Ag3Sn (space group P6_3/mmc, hexagonal) | HSE12s | calculated bandgap energy: 0.00 eV [experiment: Ag3Sn (Pmmn): band gap = 0 eV (a metal, no gap)]
OI2 (space group I4_1/amd, tetragonal), at 0.5 GPa | HSE06+D3(BJ) | calculated bandgap energy: 0.00 eV
Ta4Ru2NiAl9 (space group P4mm, tetragonal), -4.5% biaxial strain in the (001) plane | HSE06 | calculated bandgap energy: 0.00 eV
AgNi2IO6 (space group R3), -1% biaxial strain in the (0001) plane | HISS (remark: not the ground state) | calculated bandgap energy: 3.30 eV
K2ZrTaN6 (space group P4/mmm, tetragonal), P4/mmm order with 67% unlike pairs | PBEsol | calculated bandgap energy: 0.00 eV
ZrTiSe2H2Br2 (space group R3m, rhombohedral), -1.5% biaxial strain in the (0001) plane | HSE06+D3 | calculated bandgap energy: 2.01 eV
CsRbCa2Sb2 (space group P4mm) | LDA (VWN) | calculated bandgap energy: 1.34 eV
SnS3 (space group P4/nmm, tetragonal) | HSE06 | calculated bandgap energy: 0.00 eV
AgCuInTe3 (space group Cm, monoclinic) | PBEsol | calculated bandgap energy: 0.00 eV
CdSc2Ni (space group P4/mmm, tetragonal) | r²SCAN | calculated bandgap energy: 0.00 eV
Sc2GeI2 (space group R-3m) | TM | calculated bandgap energy: 0.00 eV
Ba2Mg2SiGe (space group Pmc2_1, orthorhombic) | B3LYP | calculated bandgap energy: 0.86 eV
Ga4Se3S (space group P63mc), +2.4% uniaxial strain along [1-100], other dimensions held | rev-vdW-DF2 | calculated bandgap energy: 0.62 eV
Au2ZnSiS4 (space group I-4) | HSE06 | calculated bandgap energy: 1.63 eV
C2S (space group P2_1/m, monoclinic) | M06 | calculated bandgap energy: 7.10 eV
IrNi4 (space group Immm) | PBEsol | calculated bandgap energy: 0.00 eV
KNiO6I (space group P312) | TASK | calculated bandgap energy: 1.71 eV
Ba2IrPtSe6 (space group Fm-3m, cubic), at 2 GPa | r²SCAN | calculated bandgap energy: 0.00 eV
La4Y3AlO12 (space group P-1, triclinic), -1.2% biaxial strain in the (100) plane | evGW@r2SCAN | calculated bandgap energy: 8.18 eV
FeRhAl2 (space group P4/mmm, tetragonal), on the lattice of FeCoAl2 | WC | calculated bandgap energy: 0.00 eV
LaAuS2 (space group Pc, monoclinic) | revM06 | calculated bandgap energy: 4.11 eV
MnMoO4 (space group C2/c), on the lattice of CuMoO4 | HSE06 | calculated bandgap energy: 1.60 eV
CuBi (space group Pmma, orthorhombic), -1% biaxial strain in the (001) plane | LDA | calculated bandgap energy: 0.00 eV [experiment: unstrained CuBi (NiAs type, P63/mmc): band gap = 0 eV (a metal, no gap)]
AgSnTlS3 (space group Cmcm), -1.6% biaxial strain in the (001) plane | HSE06 | calculated bandgap energy: 1.01 eV
In2BiSe (space group R-3m, rhombohedral), on the lattice of In2BiTe | LDA | calculated bandgap energy: 0.00 eV
RuTi4Al5 (space group P4/mmm, tetragonal) | r2SCAN+SOC | calculated bandgap energy: 0.00 eV
ZrTiSi4 (space group P-1) | PBEsol | calculated bandgap energy: 0.00 eV
C10H18Br2N4S2Sn (space group P-1) | HSE12 | calculated bandgap energy: 4.89 eV
Ge2Al2S5 (space group P-3m1, trigonal), on the lattice of Ge2Ga2S5 | HSE03 (remark: doubtful: so small a gap may close between the k-points) | calculated bandgap energy: 0.05 eV
HfZrTiNi4As3P (space group Pm), +2% biaxial strain in the (001) plane | HSE06 | calculated bandgap energy: 0.00 eV
TaNbAu8Ag2 (space group P4/mmm), +0.75% uniaxial strain along [001] | rMS-RPBEl | calculated bandgap energy: 0.00 eV
Mg2MoO4 (space group C2/c, monoclinic) | HSE06 | calculated bandgap energy: 2.32 eV